SrBaF2I2 [R-3m, rhombohedral], (11-20) slab, 4.3 Å thin film | DFT (PBEsol) | surface energy 0.1 J/m²
CsGeBr2Cl [Cm], (010) surface, 4.0 Å film | BLYP (remark: doubtful: it includes the strain energy of another functional's geometry) | surface energy 0.0 J/m²
InCr2 [I4/mmm, tetragonal], (110) slab, 8.5 Å thin film | DFT (PBEsol) | surface energy 1.6 J/m²
In5P2AsSb2 [R3m, rhombohedral], (11-20) slab, 8.7 Å thin film | MACE-MPA-0 (machine-learned potential) | surface energy 0.4 J/m²
Ga2InP2Sb [I-4m2, tetragonal], (100) slab, 6.2 Å thin film | DFT (PBEsol) | surface energy 0.7 J/m²
ZnCdMgO3 [P3m1, trigonal], (11-20) slab, 10.1 Å thin film | DFT (PBE) | surface energy 0.8 J/m²
AlB2-type TaB2 [P6/mmm], (11-20) surface, 4.6 Å film | rSCAN (remark: doubtful: it includes the strain energy of another functional's geometry) | surface energy 2.6 J/m²
ordered Hf0.5Ti0.5N [P4/mmm, tetragonal], (110) slab, 6.6 Å thin film | DFT (PBEsol) | surface energy 1.6 J/m²
Zn3SeTe2 [Imm2, orthorhombic], (100) slab, 8.4 Å thin film | DFT (PBEsol) | surface energy 0.3 J/m²
NiFe2Ru [P4/mmm, tetragonal], (110) slab, 4.2 Å thin film | DFT (PBE) (remark: doubtful: it includes the strain energy of another functional's geometry) | surface energy 2.2 J/m²
ThNa2F6 [P-62m, hexagonal], (10-10) slab, 15.6 Å thin film | DFT (PBEsol) | surface energy 0.3 J/m²
chalcopyrite copper indium diselenide, (110) slab, 6.1 Å thin film | SevenNet-0 (machine-learned potential) | surface energy 0.3 J/m²